DFT results

| Crystal | Space group | Method | Energy of mixing from AuSO4 and AuSeO4 in the I-4 structure [meV/atom] |
|---|---|---|---|
| Au₂SeSO₈ | #81 | SOGGA | 4.342 |